DFT results

At the r2SCAN + Boltzmann transport with a constant relaxation time level, orthorhombic Cu₃Ge (r²SCAN geometry, a < c < b setting) (remark: this method missed its lab check on Hall coefficients for a constant mean free path) shows an ordinary weak-field Hall coefficient at 295 K (negative if electron-like) (field along a) of 1.33 ×10⁻¹⁰ m³/C, an ordinary weak-field Hall coefficient at 295 K (negative if electron-like) (field along b) of 0.510 ×10⁻¹⁰ m³/C, an ordinary weak-field Hall coefficient at 295 K (negative if electron-like) (field along c) of 1.06 ×10⁻¹⁰ m³/C and an ordinary weak-field Hall coefficient at 295 K (negative if electron-like) (averaged over directions) of 0.966 ×10⁻¹⁰ m³/C.

At the LAK + Boltzmann transport with a constant mean free path level, Al₆Ru (Cmcm) (r2SCAN cell and atomic positions, with c > a > b) (remark: the same calculation in r2SCAN missed its lab check; a component's sign depends on the scattering that is assumed; so anisotropic that a polycrystal's value can lie far from the mean) shows an ordinary weak-field Hall coefficient at 295 K (negative if electron-like) (field along a) of -1.14 ×10⁻¹⁰ m³/C, an ordinary weak-field Hall coefficient at 295 K (negative if electron-like) (field along b) of -3.78 ×10⁻¹⁰ m³/C, an ordinary weak-field Hall coefficient at 295 K (negative if electron-like) (field along c) of 12.9 ×10⁻¹⁰ m³/C and an ordinary weak-field Hall coefficient at 295 K (negative if electron-like) (averaged over directions) of 2.65 ×10⁻¹⁰ m³/C.

According to LAK + Boltzmann transport with a constant relaxation time, LiIr3 (Imm2) (r2SCAN structure, axes a < c < b) (remark: the same calculation in r2SCAN missed its lab check on Hall coefficients for a constant mean free path) has an ordinary weak-field Hall coefficient at 295 K (negative if electron-like) (field along a) of 2.00 ×10⁻¹⁰ m³/C, an ordinary weak-field Hall coefficient at 295 K (negative if electron-like) (field along b) of 0.479 ×10⁻¹⁰ m³/C, an ordinary weak-field Hall coefficient at 295 K (negative if electron-like) (field along c) of 2.14 ×10⁻¹⁰ m³/C and an ordinary weak-field Hall coefficient at 295 K (negative if electron-like) (averaged over directions) of 1.54 ×10⁻¹⁰ m³/C.

According to LAK + Boltzmann transport with a constant relaxation time, CTi₂Tl MAX phase (DFT-r2SCAN optimised crystal structure) (remark: the same calculation in r2SCAN missed its lab check on Hall coefficients for a constant mean free path; so anisotropic that a polycrystal's value can lie far from the mean) has an ordinary weak-field Hall coefficient at 295 K (negative if electron-like) (field along a) of 0.228 ×10⁻¹⁰ m³/C, an ordinary weak-field Hall coefficient at 295 K (negative if electron-like) (field along c) of 2.30 ×10⁻¹⁰ m³/C and an ordinary weak-field Hall coefficient at 295 K (negative if electron-like) (averaged over directions) of 0.919 ×10⁻¹⁰ m³/C.

According to r2SCAN + Boltzmann transport with a constant relaxation time, B32 InLi (DFT-r2SCAN optimised crystal structure) (remark: this method missed its lab check on Hall coefficients for a constant mean free path; the lattice has imaginary phonons at 295 K in one or more functionals; the mean Hall coefficient's sign depends on the scattering that is assumed) has an ordinary weak-field Hall coefficient at 295 K (negative if electron-like) of 44.8 ×10⁻¹⁰ m³/C.

According to HSE06 + Boltzmann transport with a constant mean free path, NbRh₃ (P6₃/mmc) (DFT-r2SCAN optimised crystal structure) (remark: the same calculation in r2SCAN missed its lab check; may not be converged) has an ordinary weak-field Hall coefficient at 295 K (negative if electron-like) (field along a) of 1.01 ×10⁻¹⁰ m³/C, an ordinary weak-field Hall coefficient at 295 K (negative if electron-like) (field along c) of 3.23 ×10⁻¹⁰ m³/C and an ordinary weak-field Hall coefficient at 295 K (negative if electron-like) (averaged over directions) of 1.75 ×10⁻¹⁰ m³/C.

At the HSE06 + Boltzmann transport with a constant mean free path level, AsInPd₅ (P4/mmm) (DFT-r2SCAN optimised crystal structure) (remark: the same calculation in r2SCAN missed its lab check; a component's sign depends on the scattering that is assumed) shows an ordinary weak-field Hall coefficient at 295 K (negative if electron-like) (field along a) of -2.87 ×10⁻¹⁰ m³/C, an ordinary weak-field Hall coefficient at 295 K (negative if electron-like) (field along c) of 4.35 ×10⁻¹⁰ m³/C and an ordinary weak-field Hall coefficient at 295 K (negative if electron-like) (averaged over directions) of -0.460 ×10⁻¹⁰ m³/C.

At the r2SCAN with spin–orbit coupling + Boltzmann transport with a constant mean free path level, B₂OsY (Pnma) (r2SCAN cell and atomic positions, with c > a > b) (remark: the same calculation in r2SCAN missed its lab check; a component's sign depends on the scattering that is assumed) shows an ordinary weak-field Hall coefficient at 295 K (negative if electron-like) (field along a) of -9.82 ×10⁻¹⁰ m³/C, an ordinary weak-field Hall coefficient at 295 K (negative if electron-like) (field along b) of 13.5 ×10⁻¹⁰ m³/C, an ordinary weak-field Hall coefficient at 295 K (negative if electron-like) (field along c) of -2.76 ×10⁻¹⁰ m³/C and an ordinary weak-field Hall coefficient at 295 K (negative if electron-like) (averaged over directions) of 0.302 ×10⁻¹⁰ m³/C.

According to r2SCAN + Boltzmann transport with a constant relaxation time, Ni₃Si₄Zr₂ (Cmce) (r²SCAN geometry, a < c < b setting) (remark: this method missed its lab check on Hall coefficients for a constant mean free path; a component's sign depends on the scattering that is assumed; so anisotropic that a polycrystal's value can lie far from the mean) has an ordinary weak-field Hall coefficient at 295 K (negative if electron-like) (field along a) of 15.3 ×10⁻¹⁰ m³/C, an ordinary weak-field Hall coefficient at 295 K (negative if electron-like) (field along b) of 3.25 ×10⁻¹⁰ m³/C, an ordinary weak-field Hall coefficient at 295 K (negative if electron-like) (field along c) of 1.14 ×10⁻¹⁰ m³/C and an ordinary weak-field Hall coefficient at 295 K (negative if electron-like) (averaged over directions) of 6.57 ×10⁻¹⁰ m³/C.

At the LAK + Boltzmann transport with a constant relaxation time level, ψ-Au₃In₂ (DFT-r2SCAN optimised crystal structure) (remark: the same calculation in r2SCAN missed its lab check on Hall coefficients for a constant mean free path; the lattice has imaginary phonons at 295 K in one or more functionals) shows an ordinary weak-field Hall coefficient at 295 K (negative if electron-like) (field along a) of 1.30 ×10⁻¹⁰ m³/C, an ordinary weak-field Hall coefficient at 295 K (negative if electron-like) (field along c) of 0.895 ×10⁻¹⁰ m³/C and an ordinary weak-field Hall coefficient at 295 K (negative if electron-like) (averaged over directions) of 1.17 ×10⁻¹⁰ m³/C.

According to r2SCAN with spin–orbit coupling + Boltzmann transport with a constant relaxation time, gamma''-NbNi₃ (I4/mmm) (DFT-r2SCAN optimised crystal structure) (remark: the same calculation in r2SCAN missed its lab check on Hall coefficients for a constant mean free path) has an ordinary weak-field Hall coefficient at 295 K (negative if electron-like) (field along a) of 0.908 ×10⁻¹⁰ m³/C, an ordinary weak-field Hall coefficient at 295 K (negative if electron-like) (field along c) of 3.48 ×10⁻¹⁰ m³/C and an ordinary weak-field Hall coefficient at 295 K (negative if electron-like) (averaged over directions) of 1.77 ×10⁻¹⁰ m³/C.

According to HSE06 + Boltzmann transport with a constant relaxation time, AlAuSc (P6̄2c) (DFT-r2SCAN optimised crystal structure) (remark: the same calculation in r2SCAN missed its lab check on Hall coefficients for a constant mean free path; so anisotropic that a polycrystal's value can lie far from the mean) has an ordinary weak-field Hall coefficient at 295 K (negative if electron-like) (field along a) of 3.18 ×10⁻¹⁰ m³/C, an ordinary weak-field Hall coefficient at 295 K (negative if electron-like) (field along c) of 41.2 ×10⁻¹⁰ m³/C and an ordinary weak-field Hall coefficient at 295 K (negative if electron-like) (averaged over directions) of 15.9 ×10⁻¹⁰ m³/C.